Calculated properties

- tetragonal Pb4CI4 (space group #139): PET-MAD-S 1.6 (machine-learned potential) formation energy 0.0 eV per atom
- hexagonal MoPF (space group #187): rev-vdW-DF2 formation energy -0.7 eV per atom
- hexagonal CaCdPb (space group #189): DFT-PBEsol formation energy -0.4 eV per atom
- rhombohedral Hf2ZrV2O10 (space group #160): DFT-PBE (remark: doubtful: it includes the strain energy of another functional's geometry) formation energy -2.9 eV per atom
- monoclinic Al2GeSiO7 (space group #8): DFT-PBE (remark: doubtful: it includes the strain energy of another functional's geometry) formation energy -2.5 eV per atom
- Pd4Pt2Si3 (space group Amm2): LDA+SOC (remark: doubtful: it includes the strain energy of another functional's geometry) formation energy -0.7 eV per atom
- orthorhombic LuScAlN3 (space group #44): DFT-PBE (remark: doubtful: it includes the strain energy of another functional's geometry) formation energy -1.5 eV per atom
- hexagonal CaHI (space group #194): DFT-PBE formation energy -1.1 eV per atom
- In2Al5As5Sb2 (space group R3m): DFT-PBE formation energy -0.3 eV per atom
- B2 LaMg: PBE+D3 formation energy -0.1 eV per atom [lab value: formation enthalpy -4.3 kcal/mol (298 K)]
- K2SeO (space group P63mc): DFT-PBEsol formation energy -1.1 eV per atom
- monoclinic Cd2Hg2SeTe3 (space group #8): PET-OMAD-S (machine-learned potential) formation energy -0.3 eV per atom
- orthorhombic SnSi3O8 (space group #71): DFT-PBE formation energy -2.3 eV per atom
- monoclinic PtPd3GeSi3 (space group #6): MACE-MPA-0 (machine-learned potential) formation energy -0.6 eV per atom
- orthorhombic FeNbO4 (space group #65): DFT-PBEsol (remark: not the ground state) formation energy -2.1 eV per atom
- rhombohedral ScGaN2 (space group #166): PET-MAD-S 1.6 (machine-learned potential) formation energy -1.2 eV per atom
- Rb2MnO3 (space group Cmce): PBE+U formation energy -1.8 eV per atom
- monoclinic Ti7TaSiC3 (space group #8): DFT-PBEsol formation energy -0.5 eV per atom
- LiVS2 (space group C2/m): PET-OMat-S (machine-learned potential) formation energy -1.1 eV per atom
- SnSiO4 (space group P2): MACE-MPA-0 (machine-learned potential) formation energy -2.2 eV per atom
- rhombohedral Sc4In3N7 (space group #166), R-3m configuration, 14% heteroatomic pairs: WC formation energy -1.3 eV per atom
- ZnHgSeTe (space group P3m1): WC formation energy -0.3 eV per atom
- tetragonal Ca2CdCuS4 (space group #123): PET-OMAD-S (machine-learned potential) formation energy -1.1 eV per atom
- tetragonal CaSc2HfO6 (space group #123): PW91 (remark: doubtful: it includes the strain energy of another functional's geometry) formation energy -2.8 eV per atom